Simulation summary

ZrMoGe (Pnma) by r2SCAN → V_zz(Zr) 3.11 ×10²¹ V/m², quadrupole asymmetry parameter for zirconium 0.40, magnitude of C_Q(Zr) 13.2 MHz, highest NQR transition frequency for Zr 3.85 MHz, V_zz(Mo) -6.53 ×10²¹ V/m², quadrupole asymmetry parameter for molybdenum 0.70
Fe₃Ta₇B₈ (P6/mmm, No. 191) by r2SCAN → V_zz(Fe) 0.84 ×10²¹ V/m², quadrupole asymmetry parameter for iron 0.66
KMgScCl6 (P-31c) by r2SCAN+rVV10 → magnitude of C_Q(Mg) 0.100 MHz, highest NQR transition frequency for Mg 0.030 MHz, V_zz(Sc) 0.014 ×10²¹ V/m², quadrupole asymmetry parameter for scandium 0.00, magnitude of C_Q(Sc) 0.073 MHz, highest NQR transition frequency for Sc 0.016 MHz
SrAg2SiSe2S2 (C2) by r2SCAN → bulk-to-shear modulus ratio 2.69, longitudinal sound velocity 3.75 km/s, transverse sound velocity 1.87 km/s, average sound velocity 2.10 km/s, Debye characteristic temperature 218 K, amorphous limit of the lattice thermal conductivity 0.51 W/(m K)
ZnNa₄As₂ (R-3m, No. 166) by r2SCAN+rVV10 → VB1–VB2 splitting 0.00 eV
MgAgTlCl₆ (P-31c, No. 163) by r2SCAN+rVV10 → magnitude of C_Q(Mg) 0.050 MHz, highest NQR transition frequency for Mg 0.015 MHz, V_zz(Cl) -11.8 ×10²¹ V/m², quadrupole asymmetry parameter for chlorine 0.98, magnitude of C_Q(Cl) 23.3 MHz, highest NQR transition frequency for Cl 13.4 MHz
VSbSe (C2/m, No. 12) by r2SCAN+rVV10 → ω_p 1.54 eV, rms electron group velocity at E_F 2.37 ×10⁵ m/s, ρ_0 × λ 62.9 ×10⁻¹⁶ Ω m², ω_p,min 0.81 eV, maximum plasma frequency 2.31 eV, best-axis ρλ 33.7 ×10⁻¹⁶ Ω m²
eta-Cu₂Ti₄O by r2SCAN (remark: metallic, and in good metals electrons carry most of the heat) → bulk-to-shear modulus ratio 1.91, longitudinal sound velocity 6.85 km/s, transverse sound velocity 3.80 km/s, average sound velocity 4.23 km/s, Debye characteristic temperature 533 K, amorphous limit of the lattice thermal conductivity 1.4 W/(m K)
RbGa3S5 (P21/c) by r2SCAN+rVV10 → electron effective mass at 2° from the a axis 0.36 m₀, effective mass of electrons along the crystallographic b axis 0.41 m₀, electron effective mass in a direction tilted 2 degrees from the perpendicular to the ab plane 0.71 m₀
ThLa₂ (I4/mmm, No. 139) by r2SCAN → ⟨V_Bader⟩(La) 33.7 Å³, ⟨V_Bader⟩(Th) 38.6 Å³
Ca2La3Ni2 (C2/m) by r2SCAN → nearest-neighbour La–Ni distance 2.83 angstrom, nearest-neighbour Ca–Ni distance 3.09 angstrom
NbTaCuTe₄ (Pm, No. 6) by r2SCAN → occupation n_3d per Cu atom 9.8, centre of gravity of the occupied Cu 3d states with respect to the Fermi energy -2.73 eV, occupation n_5d per Ta atom 4.1, centre of gravity of the occupied Ta 5d states with respect to the Fermi energy -2.37 eV, occupation n_4d per Nb atom 4.4, centre of gravity of the occupied Nb 4d states with respect to the Fermi energy -2.18 eV
SnCoMg₄ (Immm, No. 71) by r2SCAN (remark: metallic, and in good metals electrons carry most of the heat) → bulk-to-shear modulus ratio 2.56, longitudinal sound velocity 4.53 km/s, transverse sound velocity 2.30 km/s, average sound velocity 2.57 km/s, Debye characteristic temperature 280 K, amorphous limit of the lattice thermal conductivity 0.68 W/(m K)
Na2TlPuCl6 (R3) by r2SCAN+rVV10 → volume per atom 28.2 A^3/atom
MgSc₂ (Cmcm, No. 63) by r2SCAN → calculated E_g 0.00 eV
La₇SbAs₅ (Cmcm, No. 63) by r2SCAN+rVV10 → centre of gravity of the occupied Sb 5p states with respect to the Fermi energy -2.48 eV, occupation n_4s per As atom 1.5, centre of gravity of the occupied As 4s states with respect to the Fermi energy -10.36 eV, occupation n_4p per As atom 3.7, centre of gravity of the occupied As 4p states with respect to the Fermi energy -2.43 eV